Calculated properties

DFT (PBEsol) predicts that the Σ5 (210)[001] symmetric tilt grain boundary in CsCl-type RhAl (remark: not checked against measurements) has a σ_GB (grain boundary energy) of 1.654 J m-2.
ωB97M-V//r2SCAN+rVV10 predicts that the etch step (*Si)2(*SiH)GeH + F2(g) → (*Si)(*SiH)GeHF + *SiF (F2 breaking the Ge-Si back bond; Ge in place of the reacting Si atom) on Si(100)-(2×1), with one H on each dimer atom (1.18 nm² cell) (remark: not checked against measurements) has a reaction energy referenced to the separated reactants of -6.11 eV.
DD-RSH-CAM gives Hᵢ in paratellurite (tellurium dioxide) a d_min(H–O), q = +1 of 0.95 Å and a d_min(H–O), q = -1 of 0.98 Å.
DFT-LDA gives Ce-substituted HfO₂ with the tetragonal P42/nmc structure and an Ce cation fraction of 6.25% (Hf₃₀Ce₂O₆₄ SQS supercell, one configuration, matched to the polar phase's (001) plane at -1% biaxial strain, own lowest-energy orientation) (remark: not checked against measurements) a shortest edge length of the pseudo-cubic unit cell of 4.956 Å, a b_pc (a_pc ≤ b_pc ≤ c_pc) of 5.045 Å and a longest pseudocubic lattice constant of 5.148 Å.
r2SCAN on HSE06 geometries predicts that the Vac(O)–Vac(Zr) pair in monoclinic zirconia (P2₁/c) (charge -3, spin 1/2, on the O site with 3 Zr at a mean 2.09 Å, about C1 symmetry, nucleus: Zr with 6 O at 2.05 to 2.27 Å, 3.43 Å from the atom with the most spin) (remark: hardly checked against measurements for such a metal; much of the isotropic part may be the PAW potential's error; the isotropic part is numerically unsure by about 3 MHz; the orbital term is left out, and may be large; the isotropic part lacks core polarization; in a test radical the isotropic part was over 25% off the all-electron value) has a ⁹¹Zr Fermi contact term A_iso of -58.0 MHz.
DFT (PBEsol) gives a coherent epitaxial Nb layer on a one-monolayer-thick MoS₂ sheet (remark: the same calculation in r2SCAN+rVV10 missed its lab check on wetting; the program warned about an electronic state) a binding energy per atom of the first monolayer relative to free atoms (positive = bound) of 6.20 eV.
rev-vdW-DF2//r2SCAN+rVV10 predicts that the reaction Mn* + 2 Cl* + PMe3(g) → Mn vacancy + MnCl2(PMe3)(g) at a top Mn atom (originally bonded to 5 Cl) on (10-14) facet of MnCl₂ (surface unit cell of 1.58 nm²) (remark: not checked against measurements) has an energy change of the overall reaction per etched atom of 1.25 eV.
DFT-LDA predicts that Y,Ta-codoped polar orthorhombic ZrO₂ (Pca2₁) with 6.25% Y and 6.25% Ta on the cation sites ((001) thin film, in-plane biaxial strain +2%, one Zr₂₈Y₂Ta₂O₆₄ quasirandom supercell, homogeneous ferroelectric switching along the polar/spacer layer-exchange path) (remark: not checked against measurements) has an activation barrier for ferroelectric switching of 23.6 meV per formula unit, an energy offset of the reversed-polarization state from the starting state, without dopant migration of -1.9 meV per formula unit and a P_s = ΔP/2 along the c axis of 49.7 μC cm⁻².
r2SCAN+rVV10 gives a C atom (bonded to 3 H and C) of intact adsorbed BuOH on clean (111) surface of copper (adsorbate coverage of 1.14 per nm²) a length of the shortest carbon–hydrogen bond of 1.09 Å, a longest C-H bond distance of 1.10 Å, a length of the C–C bond of 1.52 Å and a Δz above the uppermost heavy atom of the adsorbate-free surface of 3.5 Å.
RPBE//rev-vdW-DF2 predicts that CH₃C/TiSi(210) (Si termination, lattice parameters b < c < a) (remark: the same calculation in rev-vdW-DF2 missed its lab check) has a ΔE_f [CH₄(g)/H₂(g) reference] of 2.46 eV.
r2SCAN+rVV10 predicts that wurtzite Al0.67Sc0.33N with Si on 2.08% of the cation sites and C on 2.08% of the anion sites (stress-free, one quasi-random Al31Sc16SiCN47 cell) has an ε_⊥^S (static, E ⊥ c) of 9.53 and a static dielectric constant along c at fixed strain of 13.39.
r2SCAN meta-GGA predicts that wurtzite GaN containing 4.17 at.% boron relative to total cations ((0001) thin film, in-plane biaxial strain +3%, one Ga₄₆B₂N₄₈ quasirandom supercell, homogeneous ferroelectric switching along the path through the planar h-BN-like configuration) (remark: the same calculation in r2SCAN+rVV10 missed its lab check; real films switch at far lower fields) has a theoretical intrinsic coercivity from the steepest slope of the polarization-reversal path, forward of 35.8 MV/cm and a backward intrinsic coercive field (maximum-slope estimate from the switching path) of 35.9 MV/cm.
scalar-relativistic r2SCAN predicts that an isolated system of one neutral scandium atom and one neutral tungsten atom (lowest-energy spin-unrestricted solution found) has a total spin squared ⟨S²⟩ at an interatomic distance of 0.7 Å of 0.75, a total spin squared ⟨S²⟩ at an interatomic distance of 0.8 Å of 0.76, a total spin squared ⟨S²⟩ at an interatomic distance of 0.9 Å of 0.75, a total spin squared ⟨S²⟩ at an interatomic distance of 1 Å of 0.75, a total spin squared ⟨S²⟩ at an interatomic distance of 1.1 Å of 0.76 and a total spin squared ⟨S²⟩ at an interatomic distance of 1.2 Å of 0.75.
HSE06-D3(BJ)//r2SCAN+rVV10 predicts that the reaction O-H* + MoF6 → O-MoF5* + HF at a full inhibitor layer of ethanol (bound by EtOH + OH* → C2H5O* + H2O; 3.4 per nm²), less one molecule per cell, on amorphous SiO₂ surface with an OH density of 4.1 nm⁻² (1.45 nm² surface unit cell) (remark: not checked against measurements; one patch of a glass that a learned potential made; the slab has a lower form) has a saddle-point energy relative to the isolated reactants of 0.35 eV, a transition-state energy relative to the adsorbed state of 0.72 eV, a ΔE_rxn (separated reactants → adsorbed products) of 0.22 eV and an E(separated products) − E(separated reactants) of -0.15 eV.
r2SCAN+rVV10 predicts that Ta/N co-substituted tetragonal Hf₀.₅Zr₀.₅O₂ of space group P42/nmc, with Ta on 6.25% of cation sites and N on 3.12% of anion sites (zero stress, one Hf₁₅Zr₁₅Ta₂O₆₂N₂ special quasirandom structure (SQS)) (remark: the cell is held, and may deform if free) has a mean BEC of Ta of 5.91 e, a mean BEC of Hf of 5.34 e, a mean BEC of Zr of 5.40 e, a mean BEC of O of -2.69 e and a mean BEC of N of -3.16 e.
r2SCAN + Landauer transport predicts that the Ru-doped Σ17(530)[001] symmetric tilt grain boundary in bcc Mo (on Mo sites, solute coverage 1.15 atoms/nm²) (remark: this method missed its lab check on pure metals' clean boundaries; may not be converged) has an excess specific resistance relative to the clean boundary of -0.047 fΩ m², a RA product of 0.814 fΩ m², a R̄ of 49.3 % and a Landauer conductance per unit area of 0.6063 ×10¹⁵ S/m².